Computed values

Calculations on orthorhombic PInO3 (space group Pnma, no. 62) with PBEsol yield a hole eff. mass (directional harmonic avg.) of 1.818 m_e, a Voigt–Reuss–Hill shear modulus of 52.32 GPa, an aggregate Young's modulus Y (VRH) of 134.8 GPa, a ν (Hill average) of 0.288 and a longitudinal wave velocity of the polycrystalline aggregate of 5.741 km/s. With r2SCAN, we obtain for P2-NaCoO2 (space group P6_3/mmc, no. 194) ([1-100]–[0001] shear strain: +1.5%) (remark: doubtful) a hole eff. mass (directional harmonic avg.) of 3.938 m_e. Calculations on orthorhombic C2N2 (space group Pbca, no. 61) with rev-vdW-DF2 yield a hole eff. mass (directional harmonic avg.) of 3.284 m_e. With rev-vdW-DF2, we obtain for triclinic Sr2Pb4O4BrCl3 (space group P1, no. 1) (-3% (001) biaxial strain) a hole eff. mass (directional harmonic avg.) of 2.339 m_e, a strain energy of 7.902 meV per atom and an avg. in-plane stress (+ = tension) of -1.669 GPa.